Calculated properties

HfZrNbN3 (P21/m, No. 11) | revPBE | energy of formation: -1.55 eV/atom
YScN2 (P3m1) | PET-MAD-S 1.6 (machine-learned potential) | energy of formation: -2.06 eV/atom
Hg2SnSe4 (I-4) | DFT (LDA) | energy of formation: -0.27 eV/atom
Mn3Zn (I4/mmm) | DFT-r2SCAN (remark: doubtful: it includes the strain energy of another functional's geometry) | energy of formation: 0.04 eV/atom